DFT results

Ta5W4Pd [P4/mmm]
functional: EAM (force field)
volume: 17.0 Å³/atom

(110)-oriented KAg3Te2 surface [C2/m], 8.6 Å film
functional: PBEsol+D3(BJ)
calculated smallest direct gap: 0.935 eV

SrSn4 [Cmcm]
functional: PBEsol
remark: doubtful: it relaxed to a cell whose proportions differ from the given one's by over 8%
density of states within about 0.2 eV of the Fermi level: 0.541 states/eV per atom

GeAs2Te4 [R-3m], B substituting for Ge, 1 in 4
functional: HSE06
calculated widest gap near the Fermi level: 0.415 eV
calculated gap between filled and empty levels: 0.000 eV

BaNb2O6 [Pbam], iridium substituting for niobium, 1 in 8
functional: r²SCAN+D3(BJ)-ATM
substitution energy: 8.50 eV

La2Pt4Ga3Al [P-4m2], neutral Pt-on-La antisite, 30-atom cell
functional: HSE06
density of states within about 0.4 eV of the Fermi level: 0.500 states/eV per atom

AgZnInSe3 [Cm], (010) surface, 8.3 Å film
functional: r²SCAN+D3(BJ)-ATM
remark: doubtful: it includes the strain energy of another functional's geometry
surface energy: 0.43 J/m2

LaAg2Zn [R-3m], (11-20) surface, 6.9 Å film
functional: r²SCAN+SOC
remark: doubtful: it includes the strain energy of another functional's geometry
surface energy: 0.97 J/m2

(110)-oriented GdAg2 surface [I4/mmm], 13.0 Å film
functional: HSE06
density of states within about 0.2 eV of the Fermi level: 0.412 states/eV per atom
spin polarisation near the Fermi level: 3.91 %
largest spin moment on one atom: 7.287 μB

Mg6Hg4SeSTe8 [Pm]
functional: HSE06
calculated band gap: 1.15 eV

HfIrAl5 [P4/mmm], neutral hafnium-on-iridium antisite defect, 56-atom cell, from the pure elements
functional: r²SCAN-L
remark: doubtful: it includes the strain energy of another functional's geometry
defect formation energy: 4.96 eV

TiCoSn [Pnma]
functional: r²SCAN
lattice constant a: 8.313 Å
lattice constant b: 4.097 Å
lattice constant c: 5.930 Å
density: 7.416 g/cm³
mean distance to the nearest neighbour: 2.525 Å
shortest distance between two atoms: 2.503 Å